First-principles data

Crystal; Case; Theory; Slab deformation energy [eV]; Distortion energy of the adsorbate, E_dist,ads [eV]; Adsorbate-surface interaction energy relative to the deformed fragments [eV]; Change in nonlocal dispersion energy on adsorption [eV]
InMe3 adsorbed on bare α-Al2O3(1-102); coverage 0.82 per nm², intact; r2SCAN+rVV10; 0.65; 1.03; -3.52; -0.49